Calculated properties

According to ωB97X-D3(BJ), the gas-phase reaction of VOCl3 with (CH3)3CNH2 giving VO((CH3)3CNH)Cl2 and HCl has a length of the first reactant's vanadium–chlorine bond undergoing reaction of 2.12 Å, a Mayer bond order of the reacting V-Cl bond in the first reactant of 1.12, a Hirshfeld partial charge on the V atom of the first reactant of 0.45 e, a H–N bond length (reacting bond, second reactant) of 1.02 Å and a BO_Mayer(H–N) of the reacting bond in reactant 2 of 0.99. At the ωB97X-D3(BJ) level, the product complex (PC) for the ligand exchange VCl4(g) + BH3(g) → VHCl3(g) + BH2Cl(g) (doublet) shows a r_V–Cl (bond cleaved in the reaction) of 2.63 Å, a V–Cl Mayer BO (bond cleaved in the reaction) of 0.32, a r_B–H (bond cleaved in the reaction) of 1.28 Å, a B–H Mayer BO (bond cleaved in the reaction) of 0.63, a separation of the vanadium and hydrogen atoms between which the reaction forms a bond of 1.83 Å and a Mayer bond order (MBO) of the V–H bond created during the reaction of 0.33.